Calculated properties

* Ta5Co (Cmmm): r2SCAN+rVV10 near-Fermi-level density of states (DOS, window half-width ≈ 0.2 eV) 0.654 states/eV per atom, spin polarization ratio near the Fermi energy -5.25 %, largest local spin magnetic moment μ_spin 1.409 μ_B
* VCoGe (F-43m): DFT-r2SCAN lattice parameter a 5.469 Å, calculated density 7.412 g/cm^3, average distance from each atom to its closest neighbor 2.368 Å
* AlNbO4 (I-4m2), +2% equibiaxial strain in (001), other strain components zero: DFT-HSE06 calculated electronic band gap 3.11 eV
* GeMoN4Na2 (I-4): r2SCAN+rVV10 volume 14.0 Å^3/atom
* S (C2221), +1.5% biaxial strain in the (001) plane, other dimensions held: DD-RSH-CAM (remark: doubtful: the k-points may have missed a band edge, or a crossing of bands) calculated electronic band gap 3.69 eV; vs observed: unstrained S (Fddd): band gap = 2.6 eV (300 K)
* NaIrSe2 (P-3m1): WC (remark: doubtful: it includes the strain energy of another functional's geometry) enthalpy of formation -0.60 eV atom⁻¹
* Ca3Ga2Sb4 (C2/c): DFT-HSE06 calculated electronic band gap 0.32 eV
* Al2Cu2MgNiZr3 (Amm2): PET-OMat-S (machine-learned potential) bulk modulus B 109 GPa